* PbSi₂C₃ (space group P6₃mc, No. 186): LDA hole mass (harmonic mean over directions) 0.518 m_e